Th6Si2PTe3 [C2/m] by r2SCAN+rVV10 → colour CIELAB (L*) 61, colour CIELAB (a*) 0.00, colour CIELAB (b*) -5, colour CIELAB (C*) 5
HfInPtRh [F-43m, cubic] by DFT-r2SCAN → colour CIELAB (L*) 66, colour CIELAB (a*) -4, colour CIELAB (b*) -9, colour CIELAB (C*) 10
Bi<sub>3</sub>Te<sub>4</sub> [Cmmm, orthorhombic] by r2SCAN+rVV10 → colour CIELAB (L*) 86, colour CIELAB (a*) -1, colour CIELAB (b*) 2, colour CIELAB (C*) 2
Pt<sub>7</sub>Ti<sub>3</sub> [C2/m, monoclinic] by DFT-r2SCAN → colour CIELAB (L*) 81, colour CIELAB (a*) -1, colour CIELAB (b*) -1, colour CIELAB (C*) 1
C<sub>3</sub>LaY [I2<sub>1</sub>3, cubic] by DFT-r2SCAN → colour CIELAB (L*) 71, colour CIELAB (a*) 15, colour CIELAB (b*) 21, colour CIELAB (C*) 26
Pt6Cu5Ga [Immm] by DFT-r2SCAN → colour CIELAB (L*) 79, colour CIELAB (a*) 2, colour CIELAB (b*) 1, colour CIELAB (C*) 2
IrLaPdSn<sub>2</sub> [P4/nmm, tetragonal] by DFT-r2SCAN → colour CIELAB (L*) 75, colour CIELAB (a*) -1, colour CIELAB (b*) 5, colour CIELAB (C*) 5
Ta2GaC [R-3m] by DFT-r2SCAN → colour CIELAB (L*) 75, colour CIELAB (a*) -1, colour CIELAB (b*) 3, colour CIELAB (C*) 3